DFT results

W4Se7Te (space group P3m1, trigonal), biaxial ε_∥ = -4.5%, (0001) plane
functional: PBE0@PBE
computed smallest direct gap: 2.049 eV